trigonal Cu6In3Al2GaO12 (P-31m) was studied in GGA-PBE, where its formation energy referenced to the P-3m1 phases of Cu2InGaO4 and Cu2InAlO4 equals -0.375 meV per atom.